DFT results

| formula | system | theory | remark | result |
|---|---|---|---|---|
| Ru(0001), with a full layer of H in fcc hollows | N atom (bonded to 2 C and Zr; one of 3 alike) of intact adsorbed Zr(NMe2)4, coverage 0.99 per nm² | r²SCAN on r²SCAN+rVV10 geometries | partly dissociated, with a bond stretched by over 18%; a bond of the surface opens | N Bader charge (ground state) -1.27 e; initial-state N 1s CLS range over like atoms (max − min) 0.35 eV |
| one Cr atom on free-standing monolayer 1T-HfSe2 with one Se vacancy in the upper face | where it lands from above, in a periodic sheet of 47 atoms | r²SCAN+rVV10 | - | HOMO energy referenced to vacuum at the atom-bearing face -4.81 eV; lowest unoccupied level relative to vacuum on the atom side -4.71 eV |